Computed values

At the MS0 level, Ti<sub>3</sub>TaTl<sub>2</sub>C<sub>2</sub> (space group P3m1) (P = 3 GPa) shows an electronic density of states near the Fermi level (within about 0.2 eV) of 0.350 states/eV per atom.
At the r2SCAN level, Ta<sub>2</sub>MoRu<sub>8</sub>Ni (space group P3m1) (keeping the Ta<sub>2</sub>MoCo<sub>8</sub>Ni lattice) shows a calculated E<sub>g</sub> of 0.00 eV.